r²SCAN predicts that Cs2AlInC4O12 (P-1) (remark: doubtful) has a me* of 1.10 m₀.
mBJ gives SnGeSi4N8 (Pm) (-0.5% uniaxial strain along [100]) (remark: doubtful) a harmonic average of the effective mass of holes over crystal directions of 1.727 m₀.
PET-OMat-S (machine-learned potential) gives Sr2LiAgIn4Si2 (Amm2) a formation enthalpy of -0.30 eV per atom.
GGA-PBEsol predicts that Cs2MgCdAg2S4 (C222) (remark: doubtful) has a harmonic average of the effective mass of holes over crystal directions of 1.212 m₀.